Computed values

BEEF-vdW run on YOs2Si2 (I4/mmm), Os_i^0, supercell size: 25 atoms, reference: pure elements (remark: doubtful: it includes the strain energy of another functional's geometry) finished: defect formation energy = 4.18 eV
LDA run on Y3CuO (Cmcm), neutral Cu vacancy, 30-atom cell, from the pure elements (remark: doubtful: it includes the strain energy of another functional's geometry) finished: defect formation energy = 1.33 eV
MACE-MPA-0+D3(BJ) (machine-learned potential) run on Cu2HgSnS2Se2 (C2), neutral Hg vacancy, 32-atom cell, from the pure elements finished: defect formation energy = 0.96 eV
r²SCAN+SOC run on ordered Ta1.75Nb0.25N (P3m1), V_Ta^0 (site 5 of 7), supercell size: 48 atoms, reference: pure elements (remark: doubtful: it includes the strain energy of another functional's geometry) finished: defect formation energy = 2.28 eV
PBEsol run on Hf2TiSe4Te2, V_Te^0 (next to 1 Hf and 2 Ti) in a sheet, supercell size: 27 atoms, reference: pure elements finished: defect formation energy = 1.71 eV
MACE-MPA-0 (machine-learned potential) run on Sc8C3O (R-3m), neutral C interstitial, 48-atom cell, from the pure elements finished: defect formation energy = -1.37 eV
r²SCAN run on Co5Si3 (P63/mcm), V_Co^0 (15-fold site), 32-atom cell, Co-rich growth conditions (remark: doubtful) finished: defect formation energy = 0.49 eV
r²SCAN run on MgHgZn4S6 (P3m1), neutral Hg-on-Zn antisite (site 1 of 4), 36-atom cell, from the pure elements finished: defect formation energy = 1.59 eV
PBEsol run on Zr2GaN (R3m), neutral N vacancy, 28-atom cell, from the pure elements finished: defect formation energy = 4.82 eV
MACE-MPA-0 (machine-learned potential) run on KAcCl4 (P4/mmm), V_Cl^0, supercell size: 24 atoms, reference: pure elements finished: defect formation energy = 3.77 eV
r²SCAN run on LaRhPF (P4/nmm), neutral La-on-Rh antisite, 32-atom cell, from the pure elements (remark: doubtful: the cell, or its vacuum, may be too small for this result) finished: defect formation energy = 3.06 eV
r²SCAN+rVV10 run on MnWO4 (Cmcm), V_Mn^0, supercell size: 36 atoms, reference: pure elements (remark: not the ground state) finished: defect formation energy = 3.74 eV
vdW-DF2 run on ordered MoS0.5Te1.5 (P-6m2), S_Mo^0 (site 2 of 3), supercell size: 36 atoms, reference: pure elements (remark: doubtful: it includes the strain energy of another functional's geometry) finished: defect formation energy = 3.48 eV
r²SCAN+D3(BJ) run on HfTaSe (P4/nmm), V_Hf^0, supercell size: 24 atoms, reference: pure elements finished: defect formation energy = 2.82 eV
r²SCAN+SOC run on Ca2InBi5 (I4/mmm), In_Bi^0 (next to 8 Bi and 4 Ca), supercell size: 32 atoms, reference: pure elements (remark: doubtful) finished: defect formation energy = -0.43 eV
r²SCAN run on Au2Cu2Sn (P4/mbm), neutral Au vacancy, 30-atom cell, from the pure elements (remark: doubtful) finished: defect formation energy = 0.72 eV
optB86b-vdW run on Au2Cu3InSn6 (R-3), V_Cu^0 (next to 1 Au, 1 In and 6 Sn), supercell size: 24 atoms, reference: pure elements (remark: doubtful: it includes the strain energy of another functional's geometry) finished: defect formation energy = 0.05 eV
r²SCAN run on YGa2Sb (P4/mmm), Y_Sb^0, supercell size: 32 atoms, reference: pure elements finished: defect formation energy = 0.40 eV
MS-B86bl run on Ba3Nb2S7 (I4/mmm), neutral S interstitial, 24-atom cell, from the pure elements (remark: doubtful: it includes the strain energy of another functional's geometry) finished: defect formation energy = 0.97 eV
r²SCAN+D3(BJ)-ATM run on YSc2O4 (Cmcm), Sc_Y^0, supercell size: 42 atoms, reference: pure elements (remark: doubtful: it includes the strain energy of another functional's geometry) finished: defect formation energy = 0.31 eV
AM05 run on CaPt3Si (I4mm), O_i^0, supercell size: 25 atoms, reference: pure elements (remark: doubtful: it includes the strain energy of another functional's geometry) finished: defect formation energy = -1.15 eV
HSE06 run on Y3GeTe2 (P-3m1), neutral Te-on-Ge antisite, 24-atom cell, from the pure elements (remark: doubtful: it includes the strain energy of another functional's geometry) finished: defect formation energy = -0.80 eV
r²SCAN+rVV10+SOC run on CaPb4S5 (I4/m), neutral S vacancy (next to 2 Ca and 4 Pb), 40-atom cell, from the pure elements (remark: doubtful: it includes the strain energy of another functional's geometry) finished: defect formation energy = 3.13 eV
rev-vdW-DF2 run on TaWMo2N4 (C2), V_N^0 (next to 3 Mo, 2 Ta and 1 W), supercell size: 24 atoms, reference: pure elements (remark: doubtful: it includes the strain energy of another functional's geometry) finished: defect formation energy = 1.64 eV
LDA run on Cd3S2Te (P3m1), neutral Cd vacancy (next to 4 S), 24-atom cell, from the pure elements (remark: doubtful: it includes the strain energy of another functional's geometry) finished: defect formation energy = 3.31 eV
r²SCAN run on Ba2GaNbO6 (P4/mmm), V_Ba^0, supercell size: 30 atoms, reference: pure elements finished: defect formation energy = 9.39 eV
r²SCAN+rVV10 run on NaYO2 (C2/c), V_O^0 (6-fold site), supercell size: 32 atoms, reference: pure elements finished: defect formation energy = 7.25 eV
vdW-DF2 run on cubic perovskite KNiF3, V_K^0, supercell size: 40 atoms, reference: pure elements (remark: doubtful: it includes the strain energy of another functional's geometry) finished: defect formation energy = 5.20 eV
SevenNet-0 (machine-learned potential) run on HfRuNiSi2 (I-4m2), neutral Ru-on-Hf antisite, 25-atom cell, from the pure elements finished: defect formation energy = 2.53 eV
HSE06 run on RuWO5 (Pmma), neutral O vacancy (next to 2 O, 1 Ru and 2 W), 28-atom cell, from the pure elements (remark: doubtful: it includes the strain energy of another functional's geometry) finished: defect formation energy = 3.35 eV
r²SCAN run on Sr2Bi2O2Te3 (C2/m), Te_Bi^0, supercell size: 27 atoms, reference: pure elements finished: defect formation energy = 1.68 eV
r²SCAN run on ordered ScHf0.5Zr2Ti0.5 (P4/mmm), V_Zr^0, supercell size: 32 atoms, reference: pure elements finished: defect formation energy = 1.97 eV